First-principles data

formula  symmetry  case  functional  remark  number of unpaired electrons in the +2 charge state  number of unpaired electrons in the +1 charge state  number of unpaired electrons in the 0 charge state
Lu<sub>5</sub>GaS<sub>9</sub>  P-1, triclinic  V<sub>S</sub>, site 2i at 0.09 0.98 0.81  r2SCAN with HSE06 band edges  further charges may be stable  0.00  1  0.00